Simulation summary

Formula & Symmetry & Theory & Result \\
\hline
monoclinic FeI$_4$Rb$_2$ & No. 4 & r²SCAN+U+rVV10 shifted to the HSE06 gap & long-wavelength refractive index 1.84; electronic part of the relative permittivity (ε$_{el}$) 3.38; index of refraction at 589 nm 1.89; long-wavelength birefringence 0.017; Δn at 589 nm 0.018; constringence 20 \\
tetragonal AlFeMg$_{30}$O$_{32}$ & No. 123 & r²SCAN+U shifted to the HSE06 gap & long-wavelength refractive index 1.74; electronic part of the relative permittivity (ε$_{el}$) 3.01; index of refraction at 589 nm 1.76; long-wavelength birefringence 0.003; Δn at 589 nm 0.004; direct absorption onset at α = 1 μm⁻¹ 4.85 eV \\